DFT results

DFT-PBEsol run on LuGa3 (Pm-3m), neutral gallium-site vacancy (V_{Ga}), gallium-rich, 32 atoms/cell (remark: doubtful) finished: formation energy E_f = 1.24 eV